Simulation summary

Crystal; Space group; System; Functional; Result; observed
BeCu; Pm-3m, no. 221; (110) surface; PBE; electron work function 5.0 eV; -
Pt3CuO6; Cmmm, no. 65; -; r²SCAN+rVV10; "highest magnetic moment on any atom 0.58 μB; spontaneous magnetization 0.09 T; absolute spin polarisation at the Fermi level 47 %; magnetic energy difference ΔE = E_other − EFM (lowest-energy other order) 9 meV per magnetic atom"; -
InF3 (indium fluoride); R-3c, no. 167; -; PBE; E_form -2.5 eV atom⁻¹; formation enthalpy -1189.9 kJ/mol, or -3.0831 eV/atom (298 K)
CrLi2H4; I4/mmm, no. 139; -; HSE06; calculated direct gap Eg^dir 2.75 eV; -
TiB (titanium monoboride); I41/amd, no. 141; -; r2SCAN; E_form -0.9 eV atom⁻¹; TiB (Pnma): formation enthalpy -160 kJ/mol (298 K)
VAlLiF6; P-31c, no. 163; -; r²SCAN+U; magnetic moment 0.0 Bohr magnetons per atom; -
LuBO3; P212121; -; PBE; E_form -3.0 eV atom⁻¹; -
Zr2NiS4; Cm, no. 8; -; r2SCAN; "crystallographic density Dx 4.53 g/cm3; energy above the convex hull of competing phases -12 meV/atom; E_coh 5.55 eV atom⁻¹"; -